cesium potassium thallium chloride CsK2TlCl4 [#10] / HSE06 (remark: without LO-TO splitting) / highest zone-center phonon frequency 150 cm-1
intermetallic HfZrBi [#139] / PBEsol (remark: without LO-TO splitting) / highest zone-center phonon frequency 243 cm-1
Rh3Sb [#221], -1.2% isotropic strain within the (001) plane / HSE06 (remark: without LO-TO splitting) / highest zone-center phonon frequency 255 cm-1
iron germanide Fe9Ge [#12] / PET-OMat-S (machine-learned potential) (remark: without LO-TO splitting) / highest zone-center phonon frequency 298 cm-1